Calculated properties

Within rev-vdW-DF2, Al(CH3O)Cl adsorbed on the ZrAl3(110) surface, D0₂₃ structure, Al-terminated is found to have a shortest Al–Zr bond length between adsorbate and surface of 2.75 Å, a shortest Al_ads–Al_surf distance of 2.82 Å, a shortest O–Al bond length between adsorbate and surface of 1.90 Å, a length of the C–H bond in the adsorbed state of 1.10 Å, a length of the Al–O bond in the adsorbed state of 1.84 Å and a length of the C–O bond in the adsorbed state of 1.44 Å.